Computed values

When Hf2ZrWC4 (010) (C2/m, no. 12) (4.8 Å thick film) is calculated with PET-MAD-S 1.6 (machine-learned potential), the surface formation energy is 3.54 J/m2.
We ran PET-OMat-S (machine-learned potential) on Fe2PtPd (110) (Pmmm, no. 47) (4.4 Å thick film) and found that its surface formation energy is 1.63 J/m2.
We ran PW91 on ZrPtSi (001) (Pnma, no. 62) (18.8 Å thick film) (remark: doubtful: it includes the strain energy of another functional's geometry) and found that its surface formation energy is 2.24 J/m2.
Experimentally, Sn (I41/amd) has a mean surface energy of 0.68 J/m² (solid at melting point). When beta-Sn (100) (11.7 Å thick film) is calculated with optB86b-vdW (remark: doubtful: it includes the strain energy of another functional's geometry), the surface formation energy is 0.59 J/m2.
When Pb5S3SeTe (11-20) (R3m, no. 160) (6.4 Å thick film) is calculated with DFT (LDA) (remark: doubtful: it includes the strain energy of another functional's geometry), the surface formation energy is 0.56 J/m2.
When Ni3Sn (100) (Pmmn, no. 59) (10.5 Å thick film) is calculated with DFT (LDA) (remark: doubtful: it includes the strain energy of another functional's geometry), the surface formation energy is 1.85 J/m2.
We ran DFT-PBEsol on ordered Mg0.5Zn0.5Se (11-20) (R3m, no. 160) (4.1 Å thick film) and found that its surface formation energy is 0.37 J/m2.
We ran PET-OMat-S (machine-learned potential) on ordered Ga0.5Al0.5Sb (11-20) (R3m, no. 160) (6.5 Å thick film) and found that its surface formation energy is 0.51 J/m2.
When CuPt-ordered Al0.5Ga0.5As (11-20) (6.0 Å thick film) is calculated with DFT-r2SCAN (remark: doubtful: it includes the strain energy of another functional's geometry), the surface formation energy is 0.84 J/m2.
When Ti3CN2 (001) (Immm, no. 71) (18.2 Å thick film) is calculated with DFT-PBE, the surface formation energy is 2.59 J/m2.
When ordered Hf0.5Zr0.5O2 (010) (Pmmn, no. 59) (7.2 Å thick film) is calculated with DFT-r2SCAN (remark: doubtful: it includes the strain energy of another functional's geometry), the surface formation energy is 1.22 J/m2.
When LiNiO2 (001) (I4_1/amd, no. 141) (8.3 Å thick film) is calculated with MACE-MPA-0 (machine-learned potential), the surface formation energy is 1.25 J/m2.